crystal & symmetry & case & functional & remark & net spin within the atom's Voronoi cell [electrons] \\
\hline
diamond cubic Si & Fd-3m & Sn on Si's site next to interstitial C, charge +1, spin 1/2, about Cs symmetry, nucleus: Si with 1 C at 1.83 Å, 3 Si at 2.33 to 2.65 Å and 1 Sn at 2.70 Å, 1.83 Å from the atom with the most spin & r2SCAN on HSE06 geometries & sensitive to the k-mesh & 0.007 \\